Simulation summary

wurtzite AlN (P63mc), Fe on Al's site, charge -1, spin 2, about Cs symmetry, nucleus: N with 3 Al at 1.84 Å and 1 Fe at 2.08 Å, 2.08 Å from the atom with the most spin by r2SCAN on HSE06 geometries (remark: in a test radical the isotropic part was over 25% off the all-electron value) => ¹⁴N isotropic hyperfine coupling constant 3.31 MHz, axial part b of the ¹⁴N hyperfine interaction (A∥ = a_iso + 2b) 0.59 MHz
boron nitride (No. 216), hydrogen–silicon complex (H_i–Si_B), charge +1, spin 1/2, about C3v symmetry, nucleus: N with 4 B at 1.53 to 1.57 Å, 3.13 Å from the atom with the most spin, mean of 3 alike by r2SCAN on HSE06 geometries (remark: this charge is never the stable one; in a test radical the isotropic part was over 25% off the all-electron value) => ¹⁴N isotropic hyperfine coupling constant 6.30 MHz, axial part b of the ¹⁴N hyperfine interaction (A∥ = a_iso + 2b) 0.63 MHz
hexagonal gallium nitride, fluorine–aluminum complex (F_N–Al_Ga), charge +1, spin 1/2, about Cs symmetry, nucleus: N with 4 Ga at 1.94 Å, 1.94 Å from the atom with the most spin by PBEsol on HSE06 geometries (remark: this charge is never the stable one) => ¹⁴N isotropic hyperfine coupling constant 27.8 MHz, axial part b of the ¹⁴N hyperfine interaction (A∥ = a_iso + 2b) 3.17 MHz, ¹⁴N quadrupole coupling constant e²qQ/h -0.17 MHz, net spin within the atom's Voronoi cell 0.072 electrons